DFT results

perturbation theory (r2SCAN) gives BaPTe3 in P21/c (temperature: 900, bands: hse06, carriers: holes, doping: 19) an ε_inf specified in the AMSET settings of 7.8.

perturbation theory (r2SCAN) predicts that Sc5Pt2Au3Sn3Sb2 in Imm2 (temperature: 300, bands: hse06, carriers: holes, doping: 19) has an ε_inf specified in the AMSET settings of 17.6.